Simulation summary

At the r2SCAN+rVV10 on rescaled rev-vdW-DF2 geometries level, an interstitial H atom in the subsurface layers of the Al/Sc-terminated Al₃Sc(111) slab (the most weakly bound atom of an adsorbed layer of 10.3 H atoms/nm² (9 per cell), with the others left on the surface, most stable site 2.15 to 4.3 Å deep) (remark: the same calculation in rev-vdW-DF2 missed its lab check on pure metals) shows an energy referenced to hydrogen adsorbed on the surface of 0.76 eV.
At the ωB97X-D3(BJ) level, the bimolecular gas-phase abstraction [Cu(dmap)2] + H → [Cu(CH₃N(CH₂)CH₂CH(CH₃)O)(dmap)] + H₂ (dmap: 1-dimethylamino-2-propoxide) shows a length of the reacting C–H bond in the first reactant of 1.10 Å, a MBO of the reacting C–H bond in reactant 1 of 0.96, a Hirshfeld charge q_Cu in reactant 1 of 0.57 e and a Hirshfeld charge of the reaction-site C atom in the first reactant of -0.07 e.
At the PBE0-D3(BJ)/SMD//B3LYP-D4 with no outer waters level, the aqueous conversion of [Zn(HO2)(H2O)5]⁺ (octahedral, singlet, ligand bound by 1 O, protonated at O) to [Zn(H2O2)(OH)(H2O)4]⁺ (octahedral, singlet, ligand bound by 1 OH, protonated at O and coordinated O) (balanced by liquid water; ligand, in any protonation state: peroxide) (remark: not checked against measurements) shows a standard Gibbs energy difference (products − reactants) at 25 °C of -0.8 kJ mol⁻¹.
According to PBEsol with a finer k-mesh on r2SCAN+rVV10 geometries, a shorted capacitor of tetragonal (P4mm) PbTiO3 (001) between RuO2-ended SrRuO3(001) electrodes (25 cation planes thick, ending in PbO, cubic perovskite SrRuO3 strained to fit the film, abrupt single-domain model) (remark: the same calculation in HSE06 missed its lab check; carriers spilled into the film in r2SCAN+rVV10, so barriers and fields reflect a pinned band edge, not the interface) has an electron barrier height for polarization directed away from the interface of 1.04 eV, a Φ_n (P pointing toward the interface) of -0.07 eV, a hole injection barrier at the electrode from which the polarization points away of 0.62 eV and a φ_Bp at the interface where P points from the film into the electrode of 1.73 eV.
According to PBE0-D3(BJ) on r2SCAN+rVV10 geometries, the reaction Si-O + NH3 → Si-NH2 + H-O of one molecule with one Si-O bond in methylated silica glass (SiCOH) with three Si atoms for every two methyl groups (simulation cell Si₂₇C₁₈O₄₅H₅₄) (at one 1.61 Å bond picked as typical, with the attacked Si bonded to 4 O, and the leaving O to 2 Si at an angle of 139° to the bond) (remark: the same calculation in r2SCAN+rVV10 missed its lab check on reaction energies; the glass is a bond-switching model) has an energy of the product minus that of the free molecule plus the empty glass of 0.71 eV.
According to transition-state theory on RPBE with PBEsol's prefactor, an isolated Rh adatom at an Sb-alloyed A-type step edge on Rh(111) (Sb in alternate edge sites) (remark: the same calculation in r2SCAN+rVV10 missed its lab check on barriers; the adatom is metastable, as it's lower once it enters or rearranges the surface; the added element's arrangement is assumed; only a scale, as the barrier is under 3 kT) has a hop frequency per pathway on the terrace at 400 °C of 1.7e+11 s⁻¹.
According to binary-encounter-Bethe (BEB) theory on Hartree-Fock orbitals with an ωB97M-V threshold, gaseous HfBr2 (name: hafnium dibromide) (remark: not checked against measurements; Hartree-Fock's electronic state may differ from DFT's; spin-contaminated) has a Maxwellian electron-impact ionization rate coefficient at T_e = 2 eV of 7.3e-16 m³/s, a Maxwellian electron-impact ionization rate coefficient at T_e = 3 eV of 4.8e-15 m³/s, a Maxwellian electron-impact ionization rate coefficient at T_e = 5 eV of 2.6e-14 m³/s and a Maxwellian electron-impact ionization rate coefficient at T_e = 10 eV of 1.1e-13 m³/s.
According to ωB97M-V without VV10//ωB97X-D3(BJ), gaseous WCl5(SMe) (name: pentachloro(methanethiolato)tungsten) has a dipole moment of 3.24 D.